Sc2InGaN4 (#10), +0.8% biaxial strain in the (001) plane by DD-r2SCANH → computed VBM–CBM gap 2.71 eV
W2CrSi2C5 (#156) by PBEsol+SOC → net magnetization 0.13 Bohr magnetons per atom
Ba2SeH2 (#139), +1% biaxial strain in the (100) plane by PET-OMat-S+D3(BJ) (machine-learned potential) → cell volume per atom 24.2 Å^3/atom
Cs2SiH6 (#225) by r2SCAN → enthalpy of formation -0.28 eV per atom
Cs2NaTlF6 (#225) by GAM → lowest zone-centre optic mode frequency (negative when imaginary) 59.15 cm⁻¹, average electronic part of the relative permittivity 2.358, long-wavelength index of refraction (isotropic average) 1.536, birefringence (ne − no) 0.000
Ta2Nb3Mn (R-3m) by AM05 → average DOS within approximately ±0.2 eV of the Fermi level 0.545 states/eV per atom
TaNbW2Mo8 (#2), +1.2% biaxial strain in the (100) plane by r2SCAN → cell volume per atom 16.2 Å^3/atom
LaCuO (#129), on the lattice of LaAuO by PBEsol → average DOS within approximately ±0.2 eV of the Fermi level 0.231 states/eV per atom
Y3Rh2Ag (#123), +1.5% biaxial strain in the (001) plane by HSE06 (remark: doubtful) → average DOS within approximately ±0.2 eV of the Fermi level 0.731 states/eV per atom, strain energy 5.173 meV per atom
MgSn2S3 (#164) by PBEsol → bulk modulus B0 66 GPa
Si5GeSn4 (#160), at 1 GPa by r2SCAN-L → average DOS within approximately ±0.2 eV of the Fermi level 0.024 states/eV per atom
irarsite (IrAsS) (#198) by PET-OMat-S (machine-learned potential) → cell volume per atom 16.7 Å^3/atom
Sn5Si3 (#38) by rVV10 → cell volume per atom 30.1 Å^3/atom
Ti6AgSn (P-6m2) by r2SCAN (remark: doubtful: the average over energy may be far from the value at the Fermi level itself, and can even change the other way) → average DOS within approximately ±0.2 eV of the Fermi level 1.113 states/eV per atom
Ag2CuSnS4 (#42) by HSE06 → bulk modulus B0 61 GPa
GaAl3As2PSb (#8) by mBEEF (remark: doubtful: the cell isn't fully relaxed) → cell volume per atom 23.8 Å^3/atom
Ga2AsBi (#122) by HLE17 → computed VBM–CBM gap 0.00 eV
RuIn3 (#136) by mBEEF (remark: doubtful: it includes the strain energy of another functional's geometry) → enthalpy of formation -0.24 eV per atom
Cd2Zn3S3Se2 (#44) by PBEsol → bulk modulus B0 66 GPa
Ca2Pd2CoNiP4 (#21) by PBEsol → average DOS within approximately ±0.4 eV of the Fermi level 0.535 states/eV per atom, electron spin polarization in an energy window around EF -15.53 %, G_Hill 62.61 GPa, VRH Young's modulus 161.6 GPa, maximum zone-centre vibrational frequency of the computational cell 411.0 cm⁻¹, maximum local spin moment 0.788 μB
Li2CuAsS4 (#121) by SCAN+rVV10 → enthalpy of formation -0.77 eV per atom
InAlGa2TeSe3 (Cm), +1.6% biaxial strain in the (100) plane by HSE06+D3(BJ) → lowest zone-centre optic mode frequency (negative when imaginary) 48.74 cm⁻¹
RbLi2BiBr3Cl3 (#1), +1% biaxial strain in the (100) plane by PBEsol → static k value 9.3
V4NiGaC2 (P-6m2) by r2SCAN → average DOS within approximately ±0.2 eV of the Fermi level 0.579 states/eV per atom